Calculated properties

B2AsN [P-4m2], +0.5% biaxial strain in the (001) plane by PBEsol => strain energy E_s 0.506 meV atom⁻¹, ⟨σ_∥⟩ (tension positive) 2.179 GPa
ScHf₂N [Cmmm], on the lattice of ScTi2N by r2SCAN => λ 0.519, electron mean free path (EMFP) at 300 K 4.861 nm
Pt6SiGe3 [C2/m], -0.8% uniaxial strain along [100] by HSE06 => calculated band gap 0.00 eV
Sr₂FeO₂F₂ [I4/mmm], -2.4% uniaxial strain along [110] by PBEsol => net magnetic moment μ 0.41 Bohr magnetons per atom
VPdGa₂ [P4/mmm], on the lattice of VNiGa2 by r2SCAN => ρ_0λ within the basal plane 13.06 10⁻¹⁶ Ω m², product of resistivity and electron mean free path along the c direction 8.557 10⁻¹⁶ Ω m²
Ti₄RuPd [P4/mmm] by HSE06 => average volume per atom 15.4 Å³ per atom
Cs₂AuCl [P4/mmm] by r2SCAN+D3(BJ) => enthalpy of formation -1.31 eV/atom
TaZrWMo [F4̄3m] by PBEsol (remark: without LO-TO splitting) => top zone-centre optical mode 226 cm⁻¹
MgNi₃Ag₂ [P3̄m1] by HSE06 (remark: without LO-TO splitting) => top zone-centre optical mode 274 cm⁻¹
ZrCr₂SiC₄ [P3m1] by HSE06 => bulk modulus B 201 GPa
Be₂CdZn₂S₅ [R3m], at 16 GPa by HSE06 => calculated lowest direct bandgap 3.417 eV
Sr₄SbAs [Cmcm] by rSCAN (remark: doubtful: it includes the strain energy of another functional's geometry) => enthalpy of formation -1.02 eV/atom
AgBO2 [C2/c] by r2SCAN+rVV10 => average volume per atom 11.9 Å³ per atom
Ba2TlSbO6 [I4/m] by r2SCAN => average volume per atom 14.9 Å³ per atom
Ag₂ZnSnTe₄ [I4̄] by r2SCAN+SOC (remark: doubtful: the gap is so narrow that the bands may be inverted) => conduction-band effective mass 0.04 m₀
Y2Sc3In2N7 [R3m], -4.5% biaxial strain in the (0001) plane, other dimensions held by PBEsol => strain energy E_s 83.10 meV atom⁻¹, ⟨σ_∥⟩ (tension positive) -26.25 GPa
AgCuZnSiSe₄ [I4̄] by HSE06 => calculated band gap 1.47 eV
MgZnSe₂ [P3m1] by PET-OMAD-S (machine-learned potential) => lowest zone-center optical phonon frequency (negative if imaginary) 48.10 cm⁻¹, orientation-averaged phonon thermal conductivity at 300 K 9.775 W/(m·K), lattice contribution to the thermal conductivity normal to the c axis at 300 K 10.30 W/(m·K), lattice thermal conductivity κ_L along c at 300 K 8.733 W/(m·K), orientation-averaged phonon thermal conductivity at 300 K for isotopically pure material 10.25 W/(m·K)
Zr4Ti4SiGe3 [I4mm] by PBEsol => polycrystalline longitudinal sound velocity 5.911 km s⁻¹, transverse acoustic velocity v_T in polycrystalline form 3.127 km s⁻¹, Debye temperature Θ_D from the average sound velocity 400.7 K
SrCu2Al [R-3m] by PET-MAD-S 1.6 (machine-learned potential) => bulk modulus B 53 GPa
MgPb₂SnSeS₃ [Pm] by SCAN => E_mix (ref. MgPb₂SnS₄ and MgPb₂SnSe₄, both P2/m) 1.373 meV atom⁻¹
CaPdGa₆ [P4/mmm] by HSE06 => bulk modulus B 71 GPa
Mg4Au2In [R-3m] by PET-MAD-S 1.6 (machine-learned potential) => lowest zone-center optical phonon frequency (negative if imaginary) 50.87 cm⁻¹
B₃PAsSb [P3m1], -0.75% biaxial strain in the (0001) plane by HSE06 => calculated band gap 1.02 eV